Relaxed structures from a DFT study of N on As's site at the Ga core of the perfect 60° dislocation in GaAs (F-43m)

They can include metastable forms and reference structures, such as a clean host or a free molecule. Learned potentials proposed many of the starting structures, and made any amorphous part.

The defect in the dipole's cell (As287Ga288N), relaxed in r2SCAN:
576
Lattice="18.9511 -19.7375 -0.8986 22.6495 19.7375 0.508 0 0 16.0337" pbc="T T T"
As 24.819 -0.421 -0.192
Ga 27.061 0.441 -0.239
As 23.029 -3.703 0.017
Ga 18.341 -2.885 0.002
Ga 25.335 -2.853 0.02
Ga 23.187 -6.165 0.144
As 16.103 -3.761 0.089
As 20.632 -16.859 0.212
Ga 23.017 -16.023 0.209
As 23.185 -13.556 0.238
As 25.607 -10.271 0.233
Ga 20.926 -9.45 0.225
As 20.879 -6.99 0.166
As 27.959 -6.914 0.207
Ga 16.263 -6.204 0.226
As 30.336 -3.435 0.165
Ga 16.096 -16.034 0.271
As 16.262 -13.583 0.328
Ga 25.551 -12.763 0.255
Ga 18.571 -12.741 0.268
As 18.62 -10.286 0.269
Ga 27.953 -9.436 0.273
Ga 30.298 -5.991 0.27
Ga 14.046 -9.501 0.388
As 14.005 -7.073 0.392
Ga 11.65 -3.014 0.42
As 11.143 -0.64 0.389
As 11.757 -10.321 0.512
Ga 32.848 -2.782 0.483
Ga 9.478 -6.362 0.626
As 33.436 -0.334 0.617
As 7.163 -7.034 0.731
As 9.475 -3.98 0.748
As 40.428 -0.442 0.664
Ga 35.902 0.445 0.678
Ga 29.814 1.504 0.661
As 36.42 2.868 0.837
Ga 5.172 -2.854 0.879
Ga 1.2 0.441 1.049
Ga 31.755 3.92 0.992
Ga 34.392 7 0.954
As 5.71 -0.438 1.075
Ga 8.137 0.331 1.07
As 8.822 2.744 1.141
As 32.063 6.313 1.063
N 29.834 3.396 1.18
Ga 29.812 10.299 1.174
Ga 11.362 3.449 1.268
As 11.317 6.001 1.253
Ga 13.655 6.919 1.329
Ga 27.546 7.139 1.285
As 13.659 9.44 1.276
As 27.512 9.544 1.282
Ga 16.006 10.262 1.349
As 16.067 12.751 1.349
Ga 25.333 13.589 1.345
Ga 25.453 3.73 1.426
As 18.412 6.148 1.412
As 25.32 6.186 1.363
Ga 20.718 6.978 1.409
As 20.674 9.44 1.379
Ga 22.978 10.28 1.356
As 23.03 12.737 1.382
Ga 18.427 13.548 1.396
As 25.505 16.041 1.421
As 14.452 -0.545 1.548
As 16.263 2.832 1.468
As 23.216 2.862 1.522
Ga 18.568 3.682 1.499
As 18.622 16.014 1.454
Ga 20.998 16.858 1.465
Ga 16.683 0.383 1.674
As 21.367 -0.442 1.765
As 28.458 -0.187 1.849
Ga 23.619 0.425 1.763
As 19.526 -3.718 2.029
Ga 21.803 -2.881 1.99
As 26.653 -3.589 2.063
Ga 14.939 -2.931 2.075
Ga 29.007 -2.666 2.093
Ga 19.521 -16.02 2.224
Ga 22.037 -12.726 2.242
As 22.098 -10.258 2.23
Ga 24.432 -9.435 2.226
As 17.42 -7.017 2.23
As 24.41 -6.952 2.162
Ga 19.7 -6.172 2.161
Ga 26.74 -6.089 2.185
As 17.175 -16.883 2.259
As 19.703 -13.561 2.264
Ga 15.161 -12.736 2.343
As 29.119 -10.319 2.295
Ga 17.475 -9.464 2.277
As 31.476 -6.891 2.304
As 15.187 -10.301 2.376
Ga 12.873 -6.265 2.414
Ga 33.855 -6.135 2.447
As 12.755 -3.852 2.402
Ga 10.638 -9.519 2.54
As 34.012 -3.648 2.49
As 10.616 -7.121 2.6
Ga 36.448 -2.874 2.562
As 36.956 -0.439 2.675
Ga 39.348 0.42 2.671
Ga 32.977 0.763 2.709
Ga 6.075 -6.2 2.762
Ga 8.464 -3.091 2.796
Ga 35.363 3.798 2.82
As 6.161 -3.77 2.859
As 32.995 3.139 2.935
Ga 28.916 3.863 2.888
As 35.506 6.213 2.942
As 2.272 -0.416 3.046
As 9.053 -0.725 3.097
Ga 4.651 0.438 3.078
As 5.198 2.866 3.109
Ga 7.651 3.621 3.14
Ga 30.975 7.137 3.088
As 7.758 6.113 3.164
As 28.73 6.272 3.205
Ga 10.139 6.889 3.236
As 30.964 9.532 3.153
As 12.673 2.703 3.312
Ga 12.489 10.314 3.258
Ga 26.388 10.324 3.304
As 26.425 12.755 3.341
Ga 13.152 0.232 3.43
As 26.704 2.951 3.38
Ga 14.997 3.632 3.429
As 14.883 6.118 3.358
As 21.887 6.16 3.421
Ga 17.213 6.959 3.403
Ga 24.166 7.006 3.364
As 17.184 9.437 3.363
As 24.114 9.456 3.355
Ga 19.513 10.257 3.384
As 19.575 12.723 3.398
Ga 21.904 13.56 3.397
Ga 24.435 16.888 3.442
As 19.777 2.856 3.532
Ga 22.051 3.705 3.508
As 22.1 16.018 3.459
As 17.904 -0.447 3.728
Ga 20.164 0.409 3.726
Ga 27.081 0.535 3.715
As 24.858 -0.406 3.792
As 23.036 -3.696 4.021
Ga 18.343 -2.881 4.011
Ga 25.343 -2.843 4.022
Ga 23.19 -6.16 4.15
As 16.106 -3.755 4.098
As 20.63 -16.859 4.219
Ga 23.016 -16.023 4.216
As 23.184 -13.556 4.246
As 25.607 -10.271 4.24
Ga 20.926 -9.448 4.231
As 20.881 -6.986 4.172
As 27.961 -6.913 4.213
Ga 16.27 -6.195 4.235
As 30.336 -3.434 4.187
Ga 16.068 -16.032 4.26
As 16.256 -13.581 4.334
Ga 25.551 -12.763 4.261
Ga 18.567 -12.74 4.273
As 18.619 -10.284 4.275
Ga 27.954 -9.435 4.278
Ga 30.301 -5.994 4.276
Ga 14.065 -9.481 4.398
As 14.013 -7.059 4.401
Ga 11.649 -3.02 4.428
As 11.143 -0.644 4.398
As 11.78 -10.287 4.524
Ga 32.849 -2.782 4.481
Ga 9.476 -6.37 4.633
As 7.162 -7.048 4.739
As 40.423 -0.439 4.665
Ga 35.923 0.454 4.697
As 9.474 -3.987 4.756
As 33.467 -0.343 4.75
As 36.376 2.885 4.817
Ga 5.173 -2.853 4.889
Ga 34.428 7.046 4.978
As 5.712 -0.438 5.083
Ga 8.138 0.331 5.079
Ga 1.197 0.441 5.054
As 29.873 3.101 5.064
Ga 32.089 3.97 5.077
As 32.118 6.361 5.065
As 8.822 2.744 5.15
Ga 27.581 7.038 5.242
Ga 29.813 10.282 5.182
Ga 11.363 3.449 5.278
As 11.317 6.001 5.262
Ga 13.655 6.918 5.339
As 13.659 9.44 5.284
As 27.533 9.469 5.265
Ga 25.512 3.751 5.393
As 18.413 6.147 5.422
As 25.322 6.189 5.364
Ga 20.718 6.978 5.42
As 20.673 9.439 5.39
Ga 16.005 10.263 5.358
Ga 22.977 10.276 5.367
As 23.031 12.734 5.393
As 16.066 12.752 5.358
Ga 18.426 13.549 5.403
Ga 25.332 13.593 5.361
As 25.505 16.044 5.433
As 16.262 2.831 5.479
As 23.263 2.868 5.506
Ga 18.567 3.681 5.51
As 18.622 16.015 5.459
Ga 20.997 16.859 5.472
As 14.451 -0.545 5.558
Ga 16.681 0.383 5.685
Ga 23.641 0.428 5.749
As 21.382 -0.435 5.766
As 28.278 -0.355 5.786
As 19.532 -3.713 6.035
Ga 21.809 -2.876 5.996
As 26.614 -3.651 6.072
Ga 14.938 -2.93 6.084
Ga 28.959 -2.763 6.13
Ga 30.257 0.928 6.056
Ga 19.507 -16.021 6.223
Ga 22.031 -12.732 6.249
As 22.09 -10.267 6.238
Ga 24.422 -9.45 6.234
As 17.425 -7.011 6.238
As 24.393 -6.974 6.17
Ga 19.705 -6.168 6.169
Ga 26.72 -6.131 6.195
As 17.157 -16.878 6.254
As 19.696 -13.564 6.27
As 29.118 -10.318 6.302
Ga 17.483 -9.457 6.287
As 31.477 -6.89 6.312
Ga 15.173 -12.726 6.358
As 15.198 -10.293 6.387
Ga 12.872 -6.265 6.424
As 12.754 -3.852 6.411
Ga 33.854 -6.13 6.455
As 34.01 -3.641 6.498
Ga 10.637 -9.52 6.553
As 10.615 -7.122 6.611
Ga 36.447 -2.871 6.565
As 36.967 -0.437 6.685
Ga 39.351 0.423 6.675
Ga 6.075 -6.207 6.768
Ga 8.464 -3.095 6.803
Ga 32.542 0.755 6.81
As 6.161 -3.776 6.867
Ga 35.443 3.799 6.882
As 33.157 3.097 7.023
As 35.53 6.218 6.958
As 9.052 -0.728 7.106
As 2.274 -0.414 7.051
Ga 4.651 0.439 7.083
As 5.195 2.867 7.117
Ga 7.649 3.621 7.148
Ga 30.995 7.112 7.106
Ga 28.768 3.881 7.159
As 7.757 6.114 7.171
As 28.725 6.291 7.242
Ga 10.139 6.889 7.244
As 30.964 9.514 7.161
As 12.675 2.704 7.322
Ga 12.489 10.315 7.266
Ga 26.406 10.287 7.289
As 26.432 12.729 7.338
Ga 13.151 0.232 7.44
As 26.606 2.903 7.434
Ga 15 3.632 7.44
As 14.884 6.118 7.368
As 21.895 6.155 7.427
Ga 17.214 6.958 7.412
Ga 24.174 7.001 7.379
As 17.185 9.435 7.371
As 24.12 9.45 7.361
Ga 19.513 10.256 7.393
As 19.575 12.723 7.405
Ga 21.904 13.559 7.404
As 19.796 2.857 7.534
Ga 22.078 3.7 7.503
As 22.1 16.019 7.465
Ga 24.435 16.89 7.451
As 17.912 -0.445 7.734
Ga 20.174 0.409 7.73
Ga 27.057 0.488 7.746
As 24.834 -0.435 7.8
As 23.024 -3.709 8.032
Ga 18.345 -2.879 8.018
Ga 25.331 -2.871 8.036
As 16.108 -3.753 8.105
As 20.619 -16.855 8.224
Ga 23.008 -16.023 8.222
As 25.604 -10.275 8.249
Ga 20.926 -9.452 8.241
As 20.877 -6.992 8.182
As 27.959 -6.922 8.224
Ga 16.271 -6.193 8.242
Ga 23.184 -6.172 8.16
As 30.341 -3.441 8.202
Ga 16.101 -16.036 8.29
As 16.265 -13.582 8.347
As 23.18 -13.557 8.253
Ga 25.548 -12.766 8.269
Ga 18.571 -12.741 8.285
As 18.621 -10.285 8.286
Ga 27.952 -9.441 8.288
Ga 30.302 -5.997 8.287
Ga 14.067 -9.479 8.407
As 14.014 -7.057 8.41
Ga 11.649 -3.019 8.437
As 11.141 -0.644 8.406
As 11.783 -10.288 8.534
Ga 32.875 -2.746 8.499
Ga 9.475 -6.369 8.642
As 7.163 -7.051 8.746
As 40.437 -0.437 8.664
As 33.511 -0.324 8.729
Ga 35.915 0.445 8.703
As 9.474 -3.987 8.765
Ga 5.171 -2.855 8.894
As 36.438 2.87 8.864
Ga 34.435 7.044 8.989
As 5.707 -0.438 9.091
Ga 8.135 0.33 9.087
Ga 1.202 0.445 9.057
Ga 32.11 3.968 9.066
As 32.124 6.357 9.092
As 8.82 2.744 9.157
As 29.883 3.103 9.205
Ga 29.815 10.278 9.189
Ga 11.361 3.449 9.285
As 11.316 6.001 9.269
Ga 13.655 6.918 9.346
Ga 27.573 7.055 9.272
As 13.659 9.44 9.292
As 27.529 9.48 9.283
Ga 25.473 3.732 9.449
As 18.418 6.147 9.431
As 25.324 6.177 9.38
Ga 20.725 6.974 9.429
As 20.677 9.437 9.397
Ga 16.005 10.262 9.363
Ga 22.982 10.274 9.374
As 16.068 12.749 9.361
As 23.031 12.733 9.399
Ga 18.427 13.551 9.409
Ga 25.337 13.58 9.358
As 25.505 16.036 9.437
As 16.276 2.834 9.487
As 23.235 2.855 9.536
Ga 18.587 3.682 9.519
As 18.624 16.017 9.462
Ga 20.999 16.862 9.476
As 14.455 -0.542 9.566
Ga 16.687 0.385 9.691
As 21.377 -0.442 9.776
As 28.286 -0.366 9.801
Ga 23.636 0.414 9.766
As 19.526 -3.717 10.044
Ga 21.803 -2.883 10.007
As 26.61 -3.66 10.084
Ga 14.94 -2.928 10.092
Ga 28.956 -2.773 10.136
Ga 30.286 0.885 10.088
Ga 19.515 -16.021 10.245
As 22.089 -10.269 10.248
Ga 24.421 -9.454 10.244
As 17.423 -7.014 10.247
As 24.39 -6.979 10.18
Ga 19.701 -6.171 10.178
Ga 26.718 -6.138 10.205
As 17.173 -16.879 10.286
As 19.7 -13.564 10.282
Ga 22.032 -12.734 10.26
As 29.117 -10.32 10.312
Ga 17.481 -9.46 10.295
As 31.478 -6.894 10.322
Ga 15.17 -12.73 10.367
As 15.196 -10.296 10.395
Ga 12.873 -6.263 10.432
As 12.756 -3.85 10.42
Ga 33.858 -6.138 10.458
As 34.029 -3.658 10.496
Ga 10.638 -9.518 10.561
As 10.616 -7.12 10.619
Ga 36.461 -2.87 10.574
As 37.013 -0.441 10.671
Ga 39.374 0.421 10.677
Ga 6.075 -6.204 10.773
Ga 8.464 -3.093 10.811
Ga 32.588 0.711 10.792
As 6.16 -3.773 10.873
Ga 35.428 3.787 10.894
As 33.141 3.078 11.035
As 35.529 6.21 10.97
As 9.052 -0.726 11.114
As 2.266 -0.413 11.06
Ga 4.645 0.438 11.092
As 5.192 2.866 11.123
Ga 30.993 7.116 11.124
Ga 7.647 3.62 11.155
As 7.756 6.112 11.18
As 30.965 9.518 11.172
As 12.676 2.705 11.327
Ga 28.785 3.884 11.305
As 28.722 6.296 11.267
Ga 10.138 6.888 11.252
Ga 12.488 10.314 11.275
Ga 26.401 10.298 11.304
As 26.43 12.736 11.348
Ga 13.153 0.234 11.447
Ga 15.001 3.633 11.444
As 14.885 6.12 11.375
As 21.897 6.153 11.441
Ga 17.215 6.961 11.419
Ga 24.176 6.995 11.391
As 17.184 9.439 11.378
As 24.121 9.447 11.372
Ga 19.514 10.259 11.399
As 19.574 12.726 11.412
Ga 21.903 13.563 11.411
As 26.618 2.894 11.465
Ga 22.087 3.697 11.54
As 22.097 16.023 11.473
Ga 24.433 16.89 11.454
As 19.803 2.857 11.556
As 17.913 -0.445 11.744
Ga 20.176 0.408 11.742
As 24.838 -0.437 11.812
Ga 27.07 0.474 11.773
As 23.02 -3.711 12.041
Ga 18.345 -2.88 12.028
Ga 25.326 -2.873 12.046
As 16.108 -3.753 12.115
As 20.631 -16.86 12.237
Ga 23.015 -16.025 12.234
As 20.874 -6.994 12.191
As 27.96 -6.921 12.233
Ga 23.181 -6.174 12.169
As 30.35 -3.439 12.204
Ga 16.078 -16.038 12.308
As 23.183 -13.558 12.263
Ga 25.55 -12.766 12.279
Ga 18.568 -12.743 12.295
As 18.617 -10.288 12.296
As 25.605 -10.275 12.258
Ga 20.923 -9.454 12.251
Ga 27.953 -9.44 12.297
Ga 16.271 -6.194 12.251
Ga 30.303 -5.992 12.294
As 16.261 -13.586 12.357
Ga 14.066 -9.479 12.414
As 14.015 -7.057 12.419
Ga 11.649 -3.016 12.445
As 11.143 -0.641 12.412
As 11.783 -10.286 12.541
Ga 32.896 -2.768 12.49
Ga 9.476 -6.366 12.65
As 33.616 -0.378 12.671
As 40.423 -0.437 12.687
Ga 35.968 0.432 12.682
As 7.162 -7.042 12.754
As 9.474 -3.984 12.773
Ga 5.171 -2.853 12.902
As 36.406 2.868 12.891
Ga 34.425 7.046 12.992
As 5.708 -0.436 13.098
Ga 8.136 0.333 13.095
Ga 1.195 0.44 13.074
Ga 32.087 3.956 13.076
As 32.119 6.354 13.106
As 8.82 2.746 13.165
Ga 29.812 10.29 13.193
Ga 11.362 3.451 13.293
As 11.316 6.002 13.278
Ga 27.565 7.066 13.283
As 13.659 9.441 13.301
As 27.527 9.49 13.296
As 29.848 3.181 13.382
As 18.414 6.148 13.437
As 25.326 6.175 13.397
Ga 13.655 6.919 13.354
Ga 20.721 6.978 13.436
As 20.674 9.44 13.404
Ga 16.005 10.264 13.373
Ga 22.978 10.278 13.379
As 23.03 12.736 13.405
As 16.066 12.753 13.373
Ga 18.426 13.551 13.42
Ga 25.333 13.591 13.365
As 25.503 16.043 13.444
As 16.265 2.833 13.493
Ga 18.57 3.682 13.524
Ga 25.54 3.731 13.5
As 18.622 16.018 13.478
Ga 20.997 16.862 13.489
As 14.454 -0.543 13.574
As 23.28 2.866 13.569
Ga 16.685 0.384 13.699
As 21.383 -0.437 13.787
As 28.272 -0.363 13.82
Ga 23.644 0.422 13.778
Ga 21.806 -2.879 14.017
As 19.529 -3.716 14.054
As 26.608 -3.659 14.092
Ga 14.94 -2.928 14.101
Ga 28.946 -2.75 14.115
As 24.389 -6.979 14.189
Ga 19.701 -6.171 14.188
Ga 26.715 -6.134 14.212
As 17.177 -16.884 14.289
Ga 19.52 -16.023 14.25
As 19.7 -13.566 14.29
Ga 22.033 -12.734 14.268
As 22.089 -10.269 14.257
As 29.118 -10.317 14.322
Ga 17.477 -9.463 14.305
Ga 24.421 -9.453 14.252
As 17.422 -7.016 14.256
As 31.477 -6.889 14.331
Ga 30.222 0.942 14.299
Ga 15.162 -12.736 14.374
As 15.19 -10.302 14.404
Ga 12.876 -6.259 14.441
As 12.756 -3.847 14.429
Ga 33.856 -6.133 14.474
As 34.015 -3.649 14.521
Ga 10.643 -9.506 14.567
As 10.619 -7.111 14.628
Ga 36.448 -2.875 14.59
Ga 32.559 0.678 14.594
As 36.971 -0.443 14.706
Ga 39.352 0.418 14.708
Ga 6.075 -6.2 14.782
Ga 8.464 -3.091 14.819
As 6.16 -3.769 14.882
Ga 35.357 3.783 14.919
As 35.517 6.201 14.972
As 9.053 -0.724 15.121
As 2.271 -0.415 15.072
Ga 4.65 0.438 15.102
As 5.198 2.866 15.134
As 33.059 3.046 15.072
Ga 30.987 7.16 15.12
Ga 7.651 3.621 15.165
As 7.758 6.113 15.19
As 30.969 9.552 15.178
As 12.674 2.705 15.336
As 28.706 6.397 15.316
Ga 10.139 6.89 15.262
Ga 12.489 10.316 15.284
Ga 26.392 10.314 15.308
As 14.883 6.119 15.383
As 21.892 6.157 15.446
Ga 17.213 6.96 15.427
Ga 24.171 7.006 15.399
As 17.184 9.438 15.387
As 24.115 9.456 15.378
Ga 19.513 10.259 15.408
As 19.574 12.726 15.422
As 26.426 12.749 15.355
Ga 21.903 13.561 15.42
Ga 13.153 0.234 15.456
As 26.716 2.915 15.533
Ga 14.997 3.633 15.453
Ga 22.057 3.7 15.53
Ga 28.878 4.02 15.513
As 22.098 16.02 15.483
Ga 24.434 16.889 15.466
As 19.781 2.854 15.554
Ga 20.169 0.407 15.747
As 17.907 -0.449 15.751
